DFT results

## subsurface interstitial N under the Mo/Si-terminated tetragonal MoSi2(110) surface, 1.9 N atoms/nm², most stable site up to 2.15 Å deep
rev-vdW-DF2 results
remark: a host atom moved far off its site
lowest of the three N normal-mode frequencies in a rigid host: 222 cm^-1
median of the three nitrogen vibration frequencies in the rigid-lattice approximation: 294 cm^-1
highest of three vibrational eigenfrequencies with only the N atom free to move: 645 cm^-1

## interstitial N in the subsurface of Ni/Si-terminated NiSi(010), axis convention b < a < c, 10.4 N atoms per nm² (6 per cell), most weakly bound atom in the most stable subsurface site at 2.15–4.3 Å, other atoms of the layer left on the surface
rev-vdW-DF2 results
lowest of the three N normal-mode frequencies in a rigid host: 505 cm^-1
median of the three nitrogen vibration frequencies in the rigid-lattice approximation: 557 cm^-1
highest of three vibrational eigenfrequencies with only the N atom free to move: 662 cm^-1

## N/Rh(100) penetration TS, most weakly bound N adatom at a coverage of 10.4 atoms/nm² (6 per cell), the rest remaining adsorbed, between its most stable surface site and its most stable subsurface site within 2.15 Å of the surface
rev-vdW-DF2 results
lower transverse-mode frequency of nitrogen in the rigid-lattice approximation: 501 cm^-1
higher of the two N vibrational frequencies perpendicular to the path (host atoms fixed): 775 cm^-1

## N adatom on W(100), N coverage 1.2 atoms/nm², lowest-energy site
rev-vdW-DF2 results
lowest of the three N normal-mode frequencies in a rigid host: 384 cm^-1
median of the three nitrogen vibration frequencies in the rigid-lattice approximation: 392 cm^-1
highest of three vibrational eigenfrequencies with only the N atom free to move: 507 cm^-1